## RhSbS [P213]
r²SCAN+rVV10 results
mean atomic volume: 18 Å3/atom

## La2Pt4Ge3P [Pm]
r²SCAN results
mean atomic volume: 19 Å3/atom

## AlWO5 [C2/c]
r²SCAN+U results
mean atomic volume: 14 Å3/atom

## TmTe2 [Pnnm]
r²SCAN results
mean atomic volume: 34 Å3/atom

## KCuHfTeSe2 [Cmcm]
r²SCAN+rVV10 results
mean atomic volume: 26 Å3/atom

## BaCuMgInSe4 [I-4]
r²SCAN results
mean atomic volume: 27 Å3/atom

## BeCdSn2P4 [I-4]
HSE results
mean atomic volume: 22 Å3/atom

## Hf7O13(CO3) [P21]
r²SCAN results
mean atomic volume: 11 Å3/atom

## MgSc2HfTe6 [P-31m]
r²SCAN+rVV10 results
mean atomic volume: 29 Å3/atom

## Pb3Th2Zr4N4 [P63/mmc], no spin
r²SCAN results
mean atomic volume: 19 Å3/atom

## La2NiO3F2 [C2/c]
r²SCAN+U results
mean atomic volume: 13 Å3/atom

## BiSbO3 [P21212]
r²SCAN results
mean atomic volume: 18 Å3/atom

## Ac4Be3O9 [P212121]
r²SCAN results
mean atomic volume: 14 Å3/atom

## Lu2AgO3(OH) [P21/m]
r²SCAN results
mean atomic volume: 14 Å3/atom

## Ba2FeTaO6 [Fm-3m]
HSE results
mean atomic volume: 13 Å3/atom

## MgB12C2 [C2/c]
r²SCAN results
mean atomic volume: 7 Å3/atom